## a single Ge adatom on bare Ge(100), with buckled dimers (p(2×2))
r2SCAN+rVV10 results
shortest distance to an Ge atom at the most stable adsorption site: 2.48 angstrom
vertical distance above the outermost atom of the clean surface, at the minimum-energy site: 0.55 angstrom
q$_{Bader}$ at the most stable adsorption site: 0.19 e
adatom spin moment magnitude (Hirshfeld) at the preferred adsorption site: 0.00 Bohr magnetons

## gaseous Rh(acac)3, acac: acetylacetonate
PBE0-D3(BJ) results
electric dipole moment: 0.03 D
E$_{HOMO}$: -6.10 eV
calculated HOMO–LUMO separation: 5.16 eV
zero-point correction: 898.0 kJ mol⁻¹
S°(298 K): 684 J/(mol K)

## amorphous quaternary In-Ga-Zn-O oxide, In:Ga:Zn = 1:1:2 by atom count
HISS results
remark: a learned potential made the glass; larger cells give narrower gaps
calculated band gap including tail states: 3.40 eV

## the aqueous cleavage of the In-P bond of In(OH)2(H2O)-PH2 (a cluster model of InP) by HF2⁻, 3 further explicit waters, etchant at 1 mol/L, a path on which the metal first binds the new group
PBE0-D3(BJ)/SMD//B3LYP-D4 results
remark: this method missed its lab check; includes the metal's uptake of water; the metal may hold too few waters
relative Gibbs energy of the post-reaction complex (25 °C, separated reactants as zero): 13.7 kJ mol⁻¹

## In at the Cu Σ11 (113) symmetric tilt GB with [1$\bar{1}$0] tilt axis (fcc), segregation site: most compressed Cu, boundary area per solute atom = 0.85 nm²
r²SCAN results
remark: this method missed its lab check
E$_{seg}$ relative to a substitutional site in bulk Cu (negative if bound): 0.01 eV

## HfZrO$_4$ in #7, (Al$_{Hf}$–v$_{O}$) defect complex, polar orthorhombic phase, Hf and Zr in alternate (001) planes, charge +2, spin 1/2, on the O site with 2 Hf and 2 Zr at a mean 2.19 Å, about C1 symmetry, nucleus: Zr with 6 O at 2.01 to 2.23 Å, 3.22 Å from the atom with the most spin
HSE results
remark: the isotropic part lacks core polarization
anisotropic component (A∥ − A$_{iso}$)/2 of the ⁹¹Zr hyperfine tensor: 0.21 MHz

## LiRh3 in Imm2, r2SCAN structure, axes a < c < b
LAK results
average Fermi velocity: 5.96 ×10⁵ m/s

## YF$_3$ (010) surface, reaction YH* + F* + H2(g) → YH2* + HF(g) at a top Y atom (originally bonded to 8 F), surface area of 1.66 nm² per cell
ωB97M-V//r2SCAN+rVV10 results
remark: not checked against measurements
reaction energy for uptake of the ligand: 2.36 eV